Calculated properties

| formula | space group | case | method | remark | result |
|---|---|---|---|---|---|
| F⁻ production by DEA to gas-phase ZrF4(OH2) with ZrF3(OH2) as the neutral fragment | - | - | PBE0-D3(BJ)//ωB97X-D3(BJ) | not checked against measurements | thermochemical onset at 0 K 3.36 eV |
| gaseous ZrCl3(OPh) | - | name: trichloro(phenoxo)zirconium | ωB97M-V without VV10//ωB97X-D3(BJ) | not checked against measurements | orientationally averaged static electronic polarizability 24.0 Å³ |
| ferroelectric orthorhombic HfO2 | - | vacancy-F pair (V_Hf–F_O), lowest-energy configuration for each charge state | DD-r2SCAN | not checked against measurements | minimum eigenvalue of the elastic dipole tensor P(q = -1), electron chemical potential at the VBM (positive for a defect that expands the host) -1.9 eV; middle principal elastic dipole moment at charge -1, Fermi level at VBM (sign convention: positive expands the crystal) 7.7 eV; largest elastic dipole eigenvalue at charge -1, Fermi energy at the valence-band maximum (positive if the lattice expands) 15.1 eV |
| LaZn2 | #74 | r2SCAN-optimized geometry with lattice parameters a < c < b | LAK | - | G/A (ballistic) across (111) 0.538 ×10¹⁵ S/m² |
| free-standing α-Al2O3(01-12) slab (corundum, R-3c) with 8 cation layers | - | reference cell for hkl: 4.8 × 4.8 × 13.0 Å, adsorbate loading per face: 1 NH3 per 24 Å² | LDA on r2SCAN+rVV10 geometries | not checked against measurements; sensitive to the arrangement of H | absolute vacuum-level difference between the two surfaces 0.01 eV |
| RuAl | #221 | [111] tensile test at a constant confining pressure of 4 GPa, other stresses relaxed, stress and strain measured from the hydrostatically compressed state | r2SCAN | run without spin, though a magnetic state lies lower at the highest stress; past the first instability in r2SCAN | ΔV/V_0 at 15% tensile strain 6.7 %; ΔV/V_0 at 17.5% tensile strain 7.6 %; ΔV/V_0 at 20% tensile strain 8.4 %; ΔV/V_0 at 22.5% tensile strain 9.1 %; ΔV/V_0 at 25% tensile strain 10.0 %; ΔV/V_0 at 27.5% tensile strain 10.9 % |
| CH2C(CH)CH2(ads) → CH2C(C)CH2(ads) + H(ads) on ε-TaN(10-11) (N termination) | - | - | harmonic transition-state theory on rev-vdW-DF2 | this method missed its lab check on barriers | lg(k_fwd/s⁻¹) at 200 °C 5.8; lg(k_fwd/s⁻¹) at 300 °C 7.1; lg(k_fwd/s⁻¹) at 400 °C 8.0; log10 of the reverse reaction rate per site in s⁻¹ at unit coverages and 300 °C 4.0 |
| one F atom replacing one O atom in amorphous Ga-Zn oxide (Ga:Zn atomic ratio 1:1) | - | fourfold O site in the pristine host, with Ga at 1.89 Å and Zn at 1.94, 1.97 and 2.05 Å | r2SCAN | a learned potential made the glass; not checked against measurements; one site in one model; includes a lasting rearrangement of the glass | reaction energy E_r for occupying the vacant O site from ½F2 (charge state going from 0 to +1, electron chemical potential at the CBM, negative if downhill) -4.05 eV; reaction energy E_r for occupying the vacant O site from ½F2 (charge state going from +2 to +1, electron chemical potential at the CBM, negative if downhill) -5.31 eV |
| zinc blende BN | - | B vacancy (V_B), charge 0, spin 3/2, about Td symmetry, nucleus: B with 4 N at 1.56 Å, 2.97 Å from the atom with the most spin, mean of 6 alike | DD-PBE0 on HSE06 geometries | - | isotropic component of the boron-11 hyperfine interaction -0.34 MHz; axial part b of the boron-11 hyperfine tensor (where A∥ = a + 2b) 0.37 MHz; C_Q(¹¹B) -0.03 MHz; net unpaired spin inside the atomic Voronoi polyhedron 0.000 electrons |
| a-InGaO (In:Ga = 2:1) | - | O atom (neighbours Ga at 1.86 Å (which has 3 O), In at 2.10 Å (5 O), In at 2.16 Å (5 O); 3.18 Å from the defect) at an O vacancy holding one H (charge 0; as H on metal; the missing O was bonded to 2 In and 1 Ga; nearest metals In at 1.9 Å, In at 2.0 Å, Ga at 2.7 Å, In at 3.4 Å and In at 3.6 Å) | HSE06 on r2SCAN geometries | a learned potential made the glass; it may ionize in a larger cell; this form is never the stable one in HSE06 | s contribution to the local spin moment in the PAW sphere 0.005 electrons; p contribution to the atom's net spin in its projector augmented-wave (PAW) sphere 0.063 electrons |
| Pt | Fm-3m | in shear on (110) along [001], other stresses relaxed | r2SCAN | a lower, probably false magnetic state was set aside | interatomic distance of the Pt-Pt neighbours stretched most by the load at 0% strain in shear 2.786 Å; interatomic distance of the Pt-Pt neighbours stretched most by the load at 1.4% strain in shear 2.800 Å; interatomic distance of the Pt-Pt neighbours stretched most by the load at 3.5% strain in shear 2.824 Å |
| TiSi2 growth on the Si-terminated (111) surface of C54-phase TiSi2 by thermal ALD (TiCl4 first, SiH4 second) | - | doses: 10 Pa for 2 s then 100 Pa for 10 s, with 5 s purges | a mean-field microkinetic model on r2SCAN+rVV10//rev-vdW-DF2 (worse than guessing on published processes) | this model missed its lab check; some by-products' volatility is assumed; saturation is unsure, as dense layers rebuild the surface; no growth of TiSi2; that may be false, as this functional puts deposition too far uphill | net Si loading per cycle at T = 100 °C 0.00 atoms/nm²; net Ti loading per cycle at T = 100 °C 0.00 atoms/nm²; net Si loading per cycle at T = 200 °C 0.00 atoms/nm²; net Ti loading per cycle at T = 200 °C 0.00 atoms/nm² |
| perovskite SrTiO3 with 2 Gd substituting for Sr and 1 Sr vacancy per 8 formula units | - | lowest arrangement found, stress-free, space group Pmm2, pseudocubic axes a ≤ b ≤ c | LDA | not checked against measurements; omits the quantum motion that keeps real SrTiO3 non-polar; includes local shifts around the defects | mean polar displacement Δ_Ti along a 0.000 Å; average polar displacement of Ti along b 0.000 Å; average Ti polar off-centering along c 0.161 Å |
| amorphous TiO2 with 4.1 OH per nm² | - | reaction [C2H5O]* + HfCl4 → Cl* + [C2H5O]HfCl3 at a full inhibitor layer of ethanol (bound by EtOH + OH* → C2H5O* + H2O; 4.1 per nm²), less one molecule per cell,, 1.46 nm² cell | rev-vdW-DF2//r2SCAN+rVV10 | not checked against measurements; in the adsorbed product the ligand only bridges to the surface; one patch of a glass that a learned potential made | ΔE_r for forming the adsorbed products from the non-interacting reactants -1.56 eV |
| gaseous SO2F | - | name: fluorodioxosulfur | ωB97M-V without VV10//ωB97X-D3(BJ) | not checked against measurements | orientationally averaged static electronic polarizability 4.32 Å³ |
| acidic Si–C hydrolysis (cluster: SiF3-CH3, model for: low-k SiCOH, etchant: aq. H3O⁺) | - | 1 further explicit water, etchant at 1 mol/L, associative path | ωB97M-V/SMD//B3LYP-D4 | this method missed its lab check; with so few waters the separated reactants lie too high, so the etchant seems too reactive | activation free energy at 25 °C (largest rise from the reactants or any earlier minimum) 202.7 kJ/mol; lg(k/s⁻¹) per bond from Eyring theory at 25 °C and c(etchant) = 1 mol/L -22.7; base-10 logarithm of the second-order rate constant per bond in L/(mol·s) from the Eyring equation at 25 °C and infinite dilution -22.7 |
| SiHI2* → SiHI* + I* on the Mo/Si-terminated (110) surface of tetragonal MoSi2 | - | - | r2SCAN+rVV10//rev-vdW-DF2 | the same calculation in rev-vdW-DF2 missed its lab check | reaction barrier measured from the adsorbed reactant 0.25 eV |
| monoclinic ZrO2 | #14 | B at the O position (B_O), 4e site, 3 Zr + 1 O neighbors, mean distance 2.21 Å | r2SCAN | - | closest boron–zirconium distance, charge state -3 2.16 Å; displacement of B from the lattice site in charge state -3 0.98 Å |
| Cu | #225 | manganese impurity atom on the (100) facet, Mn incorporated in the step-edge row by replacing one Cu, Mn–Mn spacing 7.6 Å along the step, steps running along [011] between 11.4 Å terraces on non-reconstructed vicinal (9 -1 1) | PBEsol | converged only to about 0.04 eV | change in work function (Φ − Φ_clean) -0.10 eV |
| Co(CH3N(CH3)CH2CHN(CH3)CH3)* on Al/Co-terminated CoAl(110) | - | - | RPBE//rev-vdW-DF2 | the same calculation in rev-vdW-DF2 missed its lab check | energy of formation from Co(s), CH4(g), NH3(g) and H2(g) 7.99 eV |
| α-AlF3(01-12) at its fivefold-coordinated site | - | reaction Al(C2H5)2* + F* + Zn(C2H5)2(g) → Al(C2H5)3* + ZnF(C2H5)(g) at a top Al atom (originally bonded to 5 F), lateral cell area of 1.92 nm² | rev-vdW-DF2//r2SCAN+rVV10 | not checked against measurements; a state may be metastable | energy change on ligand uptake 1.11 eV |
| isolated neutral Be–Ir atom pair | - | most stable electronic state found, E = 0 for the dissociated atoms | scalar-relativistic MP2 | not checked against measurements | interaction potential at an internuclear distance of 0.45 Å 667.7 eV; interaction potential at an internuclear distance of 0.5 Å 486.0 eV; interaction potential at an internuclear distance of 0.6 Å 271.8 eV |
| zinc-blende BP | F-43m | W on B's site | HSE06 | spin-orbit coupling matters here, and is left out; less sure for a partly filled d or f shell | E(0/1+) - E_VBM 0.82 eV; E_CBM - E(0/1+) 1.15 eV; E(1−/0) - E_VBM 1.48 eV; E_CBM - E(1−/0) 0.48 eV |
| (0001) face of beta-Si3N4 bearing 6.0 NH2 and 6.0 NH species per square nanometre | - | N atom (in C2H9N2Si; bonded to 2 C and Si) of the adsorbed product of the step N-SiH(NMe2)2* + NH3 → N-SiH(NH2)(NMe2)* + HNMe2 (earlier: SiH(NMe2)3 binds at N-H and loses NMe2 as HNMe2), adsorbate coverage of 0.67 per nm² | r2SCAN+rVV10 | the product may have lower forms | length of the N–C bond 1.45 Å; length of the N–Si bond 1.72 Å; vertical offset Δz from the highest non-H atom of the pre-adsorption surface 2.7 Å |
| reaction Ir(EtCp)(cod)* + O* → Ir(cyclo[C(CHCH3)CHCHCHCH])(cod)* + OH* on Ir(111) | - | cod: 1,5-cyclooctadiene | harmonic transition-state theory on optB88-vdW//rev-vdW-DF2 | the same calculation in rev-vdW-DF2 missed its lab check on barriers | log10 of the forward reaction rate per site in s⁻¹ at unit coverages and 200 °C 1.3; log10 of the forward reaction rate per site in s⁻¹ at unit coverages and 300 °C 3.4; log10 of the forward reaction rate per site in s⁻¹ at unit coverages and 400 °C 5.0; log10 of the reverse reaction rate per site in s⁻¹ at unit coverages and 300 °C -16.7 |
| dehydrogenation of Hacac* to acac* and H* over Mo(110) | - | Hacac: acetylacetone (enol), acac: acetylacetonate | harmonic transition-state theory on RPBE//rev-vdW-DF2 | - | lg(k_fwd/s⁻¹) at 200 °C 9.5; lg(k_fwd/s⁻¹) at 300 °C 10.2; lg(k_fwd/s⁻¹) at 400 °C 10.8; log10 of the reverse reaction rate per site in s⁻¹ at unit coverages and 300 °C -2.1; log10 of the reactive sticking coefficient at 300 °C -3.9 |
| amorphous indium gallium zinc oxide (In:Ga:Zn = 1:1:4 in atomic ratio) with interstitial oxygen | - | charge -2, as an oxide ion, with O bonded to Zn at 1.92 Å, Zn at 1.99 Å, Zn at 2.04 Å, In at 2.22 Å | r2SCAN | a learned potential made the glass | highest harmonic vibrational frequency of the defect atoms (host fixed) 551 cm⁻¹; Bader charge of that O -1.29 e |
| wurtzite Al0.67Sc0.33N with La on 8.33% of the cation sites | - | (0001) film at -2% biaxial strain, one quasi-random Al28Sc16La4N48 cell | r2SCAN+rVV10 | - | average Bader charge of Al 2.49 e; average Bader charge of Sc 1.87 e; average Bader charge of La 1.78 e; average Bader charge of N -2.22 e |
| amorphous In-Ga-Zn oxide (In:Ga:Zn = 4:2:3) | - | O atom (neighbours In at 2.16 Å (which has 5 O), In at 2.17 Å (6 O), In at 2.20 Å (6 O), In at 2.26 Å (6 O)), defect-free, quenched sample 2, 1 eV broadening, energy scale calibrated to ZnO's measured peak | r2SCAN with a full core hole | such values missed their lab check; a learned potential made the glass | photon energy at which the O K-edge absorption cross section first reaches 0.25 Mb 531.54 eV; O K-edge absorption centroid position in the 528–548 eV window 538.38 eV; O K-edge XAS peak position (1st of 2 peaks) 533.4 eV; energy of the 2nd of 2 peaks in the O K-edge XANES 538.7 eV |
| amorphous In-Ga-Zn oxide (In:Ga:Zn = 1:4:1) | - | O atom (bonded to 1 In and 2 Ga; 3.85 Å from the defect) at an O vacancy holding one H (charge -1; as H on metal; the missing O was bonded to 1 In and 2 Ga; nearest metals Ga at 1.5 Å, In at 1.6 Å, Ga at 2.3 Å, Ga at 3.3 Å and Zn at 3.6 Å) | r2SCAN | such values missed their lab check; a learned potential made the glass; metals trap two of the electrons, and in HSE06 such forms are almost never as stable as charge +1 | NQCC C_Q for ¹⁷O 6.98 MHz; asymmetry parameter η of the electric field gradient tensor 0.14 |
| amorphous phase of In-Ga-Zn-O with 5:1:6 cation stoichiometry | - | In atom (neighbours O at 2.09, 2.10, 2.15, 2.17 and 2.27 Å; H at 2.13 Å; nearest metal Ga at 3.02 Å; 2.13 Å from the defect) at interstitial H (charge -1; as H on metal; nearest metals In at 2.1 Å, In at 2.2 Å, In at 2.2 Å, In at 2.9 Å and Zn at 2.9 Å) | HSE06 on r2SCAN geometries | such values missed their lab check, which had only other elements; a learned potential made the glass; usually not the lowest form at this charge | indium-115 quadrupolar coupling C_Q -200 MHz; asymmetry parameter η of the electric field gradient tensor 0.59 |
| wurtzite ZnO | P63mc | Pt on Zn's site, with the pure elements as reservoirs | r2SCAN with HSE06 band edges | not checked against measurements | formation energy with the Fermi level at midgap 4.75 eV; stable charge state q at midgap E_F 1 e |